With r2SCAN+rVV10, we obtain for ZnSr2N2 (I4/mmm, tetragonal) a crystal density of 4.76 g/cc, an E_compound − E_competing phases of -149 meV atom⁻¹ and an atomisation energy per atom of 3.80 eV/atom. With DFT-HSE06, we obtain for β-platinum dioxide a theoretical minimum direct band gap of 2.18 eV. Calculations on InGeTe3 (R-3, rhombohedral) with r2SCAN with spin-orbit coupling yield a r²SCAN spin-splitting energy ΔE at the VBM of 0.000 meV, an α_R (VBM, r2SCAN) of 0.00 eV Å, a CB-edge spin splitting Δ_c from r2SCAN of 0.000 meV, a Rashba coupling strength α_R at the bottom of the conduction band in r2SCAN of 0.00 eV Å and a valley splitting at the valence band maximum (r2SCAN) of 0.000 meV. With DFT-r2SCAN, we obtain for Al2Y3La3 (P-6m2, hexagonal) an E_f of -0.20 eV/atom.